Computed values

## TiC (Fm-3m), diffusion of interstitial He, He on the C site with that atom kicked out in the ground state, at the highest saddle point for 3D diffusion, where He has 2 Ti and 2 C neighbors
r²SCAN results
shortest He-Ti interatomic distance: 1.71 Å
shortest He-C interatomic distance: 1.79 Å
He offset from the nearest ideal C position: 1.53 Å
jump length λ of the helium atom: 2.15 Å